Calculated properties

Task: estimate the PBE0 result for elemental silicon.
Answer: calculated direct gap E<sub>g</sub>,dir 3.953 eV
Experiment gives it a smallest direct gap of 3.4 eV (298 K, at Γ).

Task: estimate the GGA-PBE result for cubic BaSrZrSnO<sub>6</sub> [F-43m].
Answer: calculated direct gap E<sub>g</sub>,dir 4.080 eV

Q: What does HSE06@PBE give for monoclinic MgCd<sub>3</sub>ZnTe<sub>5</sub> [Cm]?
A: The calculated direct gap E<sub>g</sub>,dir is 1.853 eV.

Task: estimate the HSE06@PBE result for orthorhombic AuSi<sub>2</sub>N<sub>3</sub> [Cmc2<sub>1</sub>] (+2.4% biaxial strain in the (100) plane).
Answer: calculated direct gap E<sub>g</sub>,dir 2.845 eV